Task: estimate the RPBE//rev-vdW-DF2 result for CH2CCH* + O* → CHCCH* + OH* on Mo(110) (remark: not checked against measurements).
Answer: reaction energy (each species adsorbed separately) 0.94 eV

Task: estimate the r2SCAN+rVV10//rev-vdW-DF2 result for the reaction Ru(MeCp)2* + O* → Ru(cyclo[C(CH2)CHCHCHCH])(MeCp)* + OH* on Ru(0001) (remark: this method puts whole depositions too far uphill).
Answer: reaction energy (each species adsorbed separately) -1.33 eV